At the DFT-PBEsol level, Ru_2 cluster on the clean Ti-terminated TiN(111) surface (lowest-energy structure lying parallel to the surface) (remark: includes a change of the slab's own moment; the slab's magnetism may be an artefact) shows a shortest Ru-Ru distance in the cluster of 2.97 angstrom, a nearest-neighbour distance to surface Ti of 2.33 angstrom, a Bader net charge on the supported cluster (positive = electron-deficient) of -1.97 e, a net spin magnetisation of the cluster by Hirshfeld partitioning of 0.0 Bohr magnetons and an adhesion energy from a single-point free-cluster reference at the supported geometry (positive if bound) of 12.84 eV.

According to ωB97X-D3(BJ), gaseous CBr3I⁻ (doublet, anion of: tribromoiodomethane) has an E_ZPE of 0.155 eV, a harmonic wavenumber of the lowest-frequency vibration of 55 cm⁻¹ and a maximum harmonic wavenumber ν̃_max of 689 cm⁻¹.